Calculated properties

With r2SCAN on HSE06 geometries, we obtain for a Ga dopant on a Mg site (Ga_Mg) in B1 MgO (charge 0, spin 1/2, about Oh symmetry, nucleus: Mg with 6 O at 2.10 to 2.11 Å, 5.16 Å from the atom with the most spin, mean of 24 alike) (remark: this charge is never the stable one; the isotropic part lacks core polarization) an A_iso(²⁵Mg) of -0.63 MHz and an axial component b of the ²⁵Mg hyperfine tensor (A_∥ = A_iso + 2b) of -0.03 MHz.